First-principles data

α-BaZrP2O8 (No. 12), S incorporated on the O sublattice (S_O) (site 2 of 3), 1 in 32
functional: MS-PBEl
remark: doubtful: it includes the strain energy of another functional's geometry
substitution energy: 2.67 eV

Zr2InN (P63/mmc), Al substituting for In, 1 in 8
functional: LDA
remark: doubtful: it includes the strain energy of another functional's geometry
substitution energy: 0.15 eV

NbPtB (No. 63), Ga incorporated on the B sublattice (Ga_B), 1 in 10
functional: HSE06
substitution energy: 2.59 eV

In3Ga2AlAs6 (No. 3), Mg incorporated on the In sublattice (Mg_In) (site 2 of 2), 1 in 6
functional: r²SCAN
substitution energy: 0.19 eV

MoNi5 (No. 189), W incorporated on the Mo sublattice (W_Mo), 1 in 6
functional: MACE-MPA-0 (machine-learned potential)
substitution energy: -0.16 eV

GeS2 (No. 137), Co incorporated on the Ge sublattice (Co_Ge), 1 in 8
functional: MACE-MPA-0+D3(BJ) (machine-learned potential)
substitution energy: 1.49 eV

Ta2WMoS8 (No. 156), Sb incorporated on the Ta sublattice (Sb_Ta) (site 1 of 2), 1 in 6
functional: SevenNet-l3i5 (machine-learned potential)
remark: doubtful: it includes the strain energy of another functional's geometry
substitution energy: 3.98 eV

chalcostibite CuSbS2 (Pnma), Au substituting for Sb, 1 in 8
functional: PET-OMAD-S (machine-learned potential)
substitution energy: 1.30 eV

Sc8C3O (No. 166), W incorporated on the Sc sublattice (W_Sc) (next to 3 C), 1 in 16
functional: r²SCAN
substitution energy: 0.84 eV

Sr2CaPbSe4 (No. 10), Al incorporated on the Pb sublattice (Al_Pb), 1 in 4
functional: r²SCAN
substitution energy: 1.37 eV

NbMoAlC (No. 186), vanadium incorporated on the Mo sublattice, 1 in 8
functional: r²SCAN+rVV10
substitution energy: -0.80 eV

Cs2LiAlCl6 (Fm-3m), Si substituting for Al, 1 in 4
functional: PET-OMat-S (machine-learned potential)
substitution energy: 3.32 eV